| Crystal | Space group | Case | Theory | Remark | Result | expt. |
|---|---|---|---|---|---|---|
| Mg2RhAu | Fm-3m | (110) surface, 6.7 Å film | DFT-PBEsol | - | DOS near EF (about ±0.2 eV) 0.443 states/eV per atom | - |
| Al5 Ba4 In1 Sr1 | P-6m2 | potassium at the barium position (K_Ba) (14-fold site), 1/12 substitution | optB88-vdW | - | DOS near EF (about ±0.4 eV) 0.647 states/eV per atom | - |
| Cu1 Li1 O2 Sr1 | P-4m2 | - | DFT-PBEsol | - | computed VBM–CBM gap 1.84 eV | - |
| Be1 S5 Zn4 | I-4m2 | indium at the zinc position (In_Zn) (site 2 of 2), 1/20 substitution | MACE-MPA-0 (machine-learned potential) | - | ΔE_sub 0.91 eV | - |
| Cd3 Mg2 S1 Te4 | R3m | (11-20) surface, 8.9 Å slab | TM | doubtful: it includes the strain energy of another functional's geometry | γ_surf 0.30 J m-2 | - |
| Al3 Mg3 Rh1 Si2 | P-62m | (10-10) surface, 5.8 Å slab | DFT-r2SCAN | - | DOS near EF (about ±0.2 eV) 0.497 states/eV per atom | - |
| Bi1 Cs2 I6 In1 | Fm-3m | - | DFT-HSE06 | - | cell volume per atom 50.4 A^3/atom | - |
| F6 Ni1 Rh1 | P312 | - | DFT-r2SCAN | - | cell volume per atom 11.3 A^3/atom | - |
| C1 Si6 Sn1 | Cm | (010) surface, 5.5 Å slab | TPSS | - | electron affinity χ 4.72 eV | - |
| Mo1 Nb1 W1 | I4mm | (100) surface, 11.1 Å slab | DFT-PBEsol | - | γ_surf 3.74 J m-2 | - |
| Co1 Cu1 Ni2 | R-3m | - | PET-OMat-S (machine-learned potential) | - | lowest ω_opt(Γ) (< 0 if imaginary) 97.06 cm⁻¹ | - |
| Cu2 Ga2 Y1 | P4/nmm | (100) surface, 6.1 Å slab | mBEEF | doubtful: it includes the strain energy of another functional's geometry | γ_surf 1.42 J m-2 | - |
| Br1 Lu1 S1 | Pmmn | arsenic at the sulfur position (As_S), 1/8 substitution | SevenNet-l3i5+D3(BJ) (machine-learned potential) | - | ΔE_sub 2.99 eV | - |
| face-centered cubic Rh | - | substitutional gadolinium dopant (Gd_Rh), 1/27 substitution | HISS | doubtful: the cell isn't fully relaxed | DOS near EF (about ±0.4 eV) 0.526 states/eV per atom; spin polarization P close to the Fermi level -23.69 %; total magnetic moment per cell 0.829 Bohr magnetons; max. atomic spin moment ms 7.127 Bohr magnetons | - |
| Bi1 Te1 U1 | P4/nmm | (100) surface, 8.7 Å slab | vdW-DF2 | - | workfunction 4.39 eV | - |
| Bi2 Hf6 Si1 | P31m | neutral bismuth vacancy (V_Bi), 27 atoms/cell | DFT-PBEsol | - | DOS near EF (about ±0.4 eV) 0.621 states/eV per atom | - |
| Nb1 Ta4 W5 | P4/mmm | - | DFT-r2SCAN | - | cell parameter a 3.226 Å; unit-cell edge length c 16.14 Å | - |
| Al5 Cu1 Ru4 | P4/m | (101) surface, 11.0 Å slab | DFT-HSE06 | - | workfunction 4.14 eV | - |
| Sb2 Te1 Y3 | P-3m1 | (11-20) surface, 8.6 Å slab | DFT-PBEsol | - | DOS near EF (about ±0.2 eV) 0.481 states/eV per atom | - |
| Bi3 Sb1 Sc2 Te9 | Cm | zirconium at the bismuth position (Zr_Bi) (site 1 of 3), 11.1% Zr doping | r2SCAN+D3(BJ) | - | cell parameter a 20.88 Å; b 4.261 Å; unit-cell edge length c 14.35 Å; doped-site bond distance d_avg, averaged over the 6 nearest neighbours 2.972 Å; per-atom volume change ΔV/V0 -0.530 % | - |
| Fe1 La2 Li1 O6 | R-3 | phosphorus at the lithium position (P_Li), 1/4 substitution | DFT-r2SCAN | not the ground state; doubtful: the run may have ended in a false, metastable or unconverged electronic or spin state | computed maximum gap around the Fermi energy 1.523 eV; computed occupied-unoccupied gap 0.000 eV | - |
| In2AlAs3 | C2221 | (110) surface, 11.3 Å film | DFT-HSE06 | - | ionization potential (IP) 4.94 eV | - |
| Al1 N1 | F-43m | cobalt at the aluminum position (Co_Al), 1/27 substitution | DFT-r2SCAN | doubtful: the run may have ended in a false, metastable or unconverged electronic or spin state | computed maximum gap around the Fermi energy 1.250 eV; computed occupied-unoccupied gap 0.000 eV | undoped Al1 N1 (zinc blende, F-43m): band gap = 5.34 eV (indirect) |
| Al3 In1 P2 Sb2 | P3m1 | (11-20) surface, 4.2 Å slab | DFT (LDA) | - | ionization potential (IP) 5.64 eV | - |
| Cr1 P1 Pd5 | P4/mmm | - | WC | - | DOS near EF (about ±0.4 eV) 0.681 states/eV per atom; spin polarization P close to the Fermi level 70.72 %; max. atomic spin moment ms 3.395 Bohr magnetons | - |
| As4 Ba3 In2 | C2/m | (010) surface, 8.8 Å slab | DFT-HSE06 | - | computed min. direct gap 1.015 eV | - |
| ZrPtSe4 | C2/m | neutral Li interstitial, 36-atom cell | r2SCAN+D3(BJ) | - | largest atomic shift in the host crystal 0.095 Å | - |
| ScHfP2 | I41/amd | (110) surface, 9.2 Å film | optB86b-vdW | - | DOS near EF (about ±0.2 eV) 0.364 states/eV per atom | - |
| Ga3 In2 Sb5 | F222 | arsenic at the antimony position (As_Sb) (next to 4 Ga and 2 Sb), 1/15 substitution | DFT-PBEsol | - | ΔE_sub 0.05 eV | - |
| Sr4RhAg2 | - | (110) film, about 13 Å thick (on the ordered crystal's own axes), with Na for the outermost Sr | DFT-HSE06 | - | DOS near EF (about ±0.2 eV) 0.517 states/eV per atom | - |
| Mn3 Na1 O6 | C2/m | (100) surface, 9.4 Å slab | SCAN+rVV10 | doubtful | workfunction 5.59 eV | - |
| Ag2 Ca1 Se4 Te1 | Imma | (110) surface, 14.1 Å slab | DFT (LDA) | - | DOS near EF (about ±0.2 eV) 0.205 states/eV per atom | - |